Calculated properties

Al on Y's site in cubic Y2O3 (Ia-3) (charge +2, spin 1, on the Y site with 6 O at a mean 2.28 Å, about C2 symmetry, nucleus: Y with 6 O at 2.22 to 2.48 Å, 2.34 Å from the atom with the most spin, mean of 2 alike) was studied in r²SCAN on HSE06 geometries (remark: the isotropic part lacks core polarization), where its isotropic HFCC of ⁸⁹Y equals 2.73 MHz and its A_dip(⁸⁹Y) (A∥ = A_iso + 2A_dip) equals 0.13 MHz.